Computed values

Pd3AuBi6Sb2 (R-3), (0001) surface, 7.9 Å film / DFT-PBEsol (remark: doubtful: the cells may differ in a second way, such as a distortion that only some of them made, so their differences needn't come from the stated change) / surface energy γ: 0.43 J m-2
tetragonal Au$_4$Cu$_4$Ge (I4/mmm) / DFT-PBEsol / cell volume per atom: 14.6 Å3/atom
YPd2Ga, (100) film, about 7 Å thick, with Al for the outermost Ga / DFT-r2SCAN / workfunction: 4.31 eV
InAlBP3 (P3m1), (11-20) surface, 5.6 Å film / DFT-r2SCAN / surface energy γ: 0.46 J m-2
monoclinic EuGa (C2/m), (001) face, film thickness 5.2 Å / DFT-HSE06 / workfunction: 2.57 eV
trigonal MgZn$_5$S$_3$Te$_3$ (P3m1), antimony atom occupying a sulfur lattice site (site 1 of 3), sublattice concentration 1/9 / DFT-HSE06 / energy of substitution: 2.68 eV
rhombohedral Te$_2$As$_2$S (R$\bar{3}$m), sheet, layer count 2 / rVV10 / cleavage energy: 0.44 J m-2
rhombohedral Ta$_2$AlC (R3m) / DFT-HSE06 / mean density of states in a window of roughly ±0.2 eV centred on E$_F$: 0.267 states/eV per atom / average electron speed at the Fermi level: 6.958 10⁵ m/s
rhombohedral Na$_4$CdAs$_2$ (R$\bar{3}$m), (11$\bar{2}$0) face, film thickness 5.1 Å / DFT-HSE06 / surface energy γ: 0.31 J m-2
monoclinic ordered Ge$_{1.5}$Si$_{2.5}$C$_3$ (Cm), neutral germanium-site vacancy (next to 3 C), supercell size: 42 atoms, reference: pure elements / DFT-r2SCAN / ΔE$_f$: 2.31 eV
tetragonal WReSn (I4/mmm) / DFT-HSE06 (remark: doubtful) / mean density of states in a window of roughly ±0.4 eV centred on E$_F$: 0.234 states/eV per atom
tetragonal CuHg$_2$AlSe$_4$ (I$\bar{4}$), indium atom occupying an aluminum lattice site, sublattice concentration 1/4 / DFT-r2SCAN / lattice parameter a: 5.943 Å / unit-cell parameter c: 11.62 Å / mean distance between the dopant and its 4 nearest neighbours: 2.600 Å / relative change in volume per atom: 1.715 %
monoclinic ordered Hf$_{0.5}$Ti$_{0.5}$TaSe$_4$ (Cm), sheet, layer count 1 / r²SCAN+D3(BJ) / formation energy: -1.06 eV per atom
tetragonal FeCuO (P4/nmm), sheet, layer count 2 / rVV10+SOC (remark: not the ground state) / mean density of states in a window of roughly ±0.2 eV centred on E$_F$: 0.755 states/eV per atom / largest local spin magnetic moment μ$_{spin}$: 3.027 Bohr magnetons / max. abs. orbital moment on a single atom: 0.038 Bohr magnetons
orthorhombic PtPd$_2$Ni$_5$ (Pmm2), neutral palladium-on-nickel antisite defect (site 5 of 5), supercell size: 32 atoms, reference: pure elements / SevenNet-0 (machine-learned potential) / ΔE$_f$: 0.04 eV
PtCu2 (P-3m1), (11-20) surface, 5.3 Å film / DFT-HSE06 (remark: doubtful: it includes the strain energy of another functional's geometry) / surface energy γ: 1.79 J m-2
FeTa2S6 (C2/m), sheet, 1 layer / r²SCAN+rVV10 / magnetic moment per atom: 0.28 Bohr magnetons per atom
tetragonal Zr$_5$Mo (P4/mmm) / DFT-PBEsol / cell volume per atom: 20.9 Å3/atom
orthorhombic ScAu$_3$ (Pmmn), (100) face, film thickness 9.6 Å / HSE03 (remark: doubtful: it includes the strain energy of another functional's geometry) / surface energy γ: 1.10 J m-2
cubic Pt$_7$Cu (Fm$\bar{3}$m), zinc atom occupying a platinum lattice site (next to 12 Pt), sublattice concentration 1/28 / DFT-HSE06 / mean density of states in a window of roughly ±0.4 eV centred on E$_F$: 0.747 states/eV per atom
trigonal Ba$_2$MgSn$_6$ (P$\bar{3}$m1), (10$\bar{1}$0) face, film thickness 6.0 Å / DFT-HSE06 / computed E$_{gap}$: 0.00 eV
trigonal LaAl$_2$Ge$_2$ (P$\bar{3}$m1), (11$\bar{2}$0) face, film thickness 6.4 Å / DFT (LDA) (remark: doubtful: it includes the strain energy of another functional's geometry) / surface energy γ: 1.06 J m-2
rhombohedral ordered In$_{0.75}$Ga$_{0.25}$As$_{0.75}$Sb$_{0.25}$ (R3m), iron atom occupying a gallium lattice site, sublattice concentration 1/4 / DFT-PBEsol (remark: doubtful: the moment doesn't fit the electron count, so bands are partly filled on this k-mesh) / computed gap between the highest occupied and lowest unoccupied levels: 0.000 eV
rhombohedral PbCdSe$_2$ (R3m) / r²SCAN+rVV10 / lattice parameter a: 4.210 Å / unit-cell parameter c: 23.31 Å